Computed values

r2SCAN meta-GGA gives La2CoCuZn (P21/m) a bare conduction-electron plasma energy Ep of 2.84 eV, a minimum Drude plasma frequency over polarization directions of 2.24 eV, an energy of the lowest plasmon mode of 11.92 eV, a localised surface plasmon Q factor (−ε1/ε2) for 633 nm light of 0.22, an opaque-surface solar absorptance α_sol of 37 % and a luminous transmittance of a 10 nm thick film of 21 %.

r2SCAN meta-GGA gives Mg3Ag3Zn2 (Immm) a bare conduction-electron plasma energy Ep of 7.93 eV, a minimum Drude plasma frequency over polarization directions of 7.66 eV, an energy of the lowest plasmon mode of 9.24 eV, a localised surface plasmon Q factor (−ε1/ε2) for 633 nm light of 1.0, an opaque-surface solar absorptance α_sol of 20 % and a luminous transmittance of a 10 nm thick film of 20 %.

r2SCAN meta-GGA predicts that Sr2Pd3Sb2 (C2/m) has a bare conduction-electron plasma energy Ep of 3.52 eV, a minimum Drude plasma frequency over polarization directions of 1.70 eV, an energy of the lowest plasmon mode of 12.59 eV, an opaque-surface solar absorptance α_sol of 52 %, a luminous transmittance of a 10 nm thick film of 37 % and a bandwidth of hyperbolic dispersion of 0.21 eV.

r2SCAN meta-GGA predicts that TiTa2Ru5B2 (P4/mbm) has a bare conduction-electron plasma energy Ep of 2.56 eV, a minimum Drude plasma frequency over polarization directions of 1.49 eV, an energy of the lowest plasmon mode of 15.11 eV, an opaque-surface solar absorptance α_sol of 47 %, a luminous transmittance of a 10 nm thick film of 12 % and a bandwidth of hyperbolic dispersion of 0.00 eV.

r2SCAN meta-GGA gives L10 PtCd a bare conduction-electron plasma energy Ep of 7.26 eV, a minimum Drude plasma frequency over polarization directions of 6.73 eV, a localised surface plasmon Q factor (−ε1/ε2) for 633 nm light of 0.39, an opaque-surface solar absorptance α_sol of 35 %, a luminous transmittance of a 10 nm thick film of 31 % and a bandwidth of hyperbolic dispersion of 0.00 eV.

r2SCAN meta-GGA gives TaV2W2Si10 (I4/mmm) a bare conduction-electron plasma energy Ep of 3.55 eV, a minimum Drude plasma frequency over polarization directions of 2.01 eV, an energy of the lowest plasmon mode of 21.35 eV, an opaque-surface solar absorptance α_sol of 53 %, a luminous transmittance of a 10 nm thick film of 24 % and a bandwidth of hyperbolic dispersion of 0.00 eV.

r2SCAN meta-GGA predicts that La2Ru2Ga2C (C2/m) has a bare conduction-electron plasma energy Ep of 2.94 eV, a minimum Drude plasma frequency over polarization directions of 2.20 eV, an energy of the lowest plasmon mode of 13.74 eV, an opaque-surface solar absorptance α_sol of 51 %, a luminous transmittance of a 10 nm thick film of 26 % and a bandwidth of hyperbolic dispersion of 0.00 eV.

r2SCAN meta-GGA predicts that Sc3Ni2 (P-3m1) has a bare conduction-electron plasma energy Ep of 3.71 eV, a minimum Drude plasma frequency over polarization directions of 3.56 eV, an energy of the lowest plasmon mode of 12.61 eV, an opaque-surface solar absorptance α_sol of 47 %, a luminous transmittance of a 10 nm thick film of 36 % and a bandwidth of hyperbolic dispersion of 0.00 eV.